Computed values

r2SCAN run on rhombohedral Al3SiO6F [R3m, rhombohedral] finished: calculated energy band gap = 5.3 eV